We ran r2SCAN+rVV10 shifted to the HSE06 gap on Li2AcPuSe4 (space group P2/m) and found that its refractive index at 589 nm (nearly perpendicular to the bc plane) is 2.37, its refractive index at 589 nm (at 6° from c) is 2.53 and its refractive index at 589 nm (along b) is 2.60.

We ran r2SCAN on Cr8N (space group P42/mnm) and found that its electrons per atom (filled shells, Cr 3d) is 5.0, its band centre from the Fermi level (filled shells, Cr 3d) is -2.68 eV, its electrons per atom (filled shells, N 2p) is 4.2 and its band centre from the Fermi level (filled shells, N 2p) is -6.58 eV.

When La3MgZn2 (space group P4/mmm) is calculated with r2SCAN, the permittivity at 633 nm (ε1) is -5.8 and the permittivity at 633 nm (ε2) is 21.

When EuYPb6 (space group P4/mmm) is calculated with r2SCAN, the mean Bader basin volume (Eu) is 21.7 Å³, the mean Bader basin volume (Y) is 18.9 Å³ and the mean Bader basin volume (Pb) is 32.3 Å³.